Bi₂Sb₂STe₄Se (space group #8)
functional: DFT-LDA
remark: doubtful: it includes the strain energy of another functional's geometry
mixing energy relative to Bi₂Sb₂STe₅ and Bi₂Sb₂SSe₅ in the C2/m structure: -1.156 meV/atom

Bi₂Sb₂STeSe₄ (space group #8)
functional: DFT-LDA
remark: doubtful: it includes the strain energy of another functional's geometry
mixing energy relative to Bi₂Sb₂STe₅ and Bi₂Sb₂SSe₅ in the C2/m structure: 3.267 meV/atom